DFT results

| crystal | case | theory | remark | quadrupole coupling C_Q of ¹⁷O [MHz] |
|---|---|---|---|---|
| a-In–Ga–Zn–O with cation ratio In:Ga:Zn = 4:1:1 | O atom (bonded to 3 In and 1 Zn at 2.02 to 2.18 Å), defect-free, quenched sample 5 | LAK on r2SCAN geometries | such values missed their lab check; a learned potential made the glass | -2.56 |